Computed values

Co2P (space group P-62m) / PET-OMat-S (machine-learned potential) / formation energy -0.52 eV per atom [experimental value: Co2P (Pnma): formation enthalpy -45 kcal/mol (298 K)]